First-principles data

hydroxylated α-cristobalite SiO₂(101) (single silanols, 4.9 OH/nm²), band of the antisymmetric C-H stretch of CH3 bonded to O (4 modes per cell) at the reacting site after the step O-Hf(OMe)3* + H2S → O-Hf(OMe)2(SH)* + MeOH (earlier: Hf(OMe)4 monomer binds at O-H and loses OMe as MeOH), simulation cell of 1.6 nm² / r2SCAN+rVV10 (remark: the product may have lower forms) / mean length of the stretching bonds: 1.095 Å / Cartesian force constant between the bond's two atoms (along the bond): 29.3 eV/Å²